Simulation summary

formula & symmetry & method & result \\
\hline
Ge2CdS2Te & P3m1 & DFT-PBEsol & single-crystal elastic constant C11 105.4 GPa; single-crystal elastic constant C12 43.45 GPa; single-crystal elastic constant C13 37.82 GPa; single-crystal elastic constant C33 69.97 GPa; single-crystal elastic constant C44 -3.38 GPa \\
tin tantalum carbide Sn3TaC & Pm-3m & SevenNet-l3i5 (machine-learned potential) & single-crystal elastic constant C11 100.5 GPa; single-crystal elastic constant C12 107.3 GPa; single-crystal elastic constant C44 4.78 GPa \\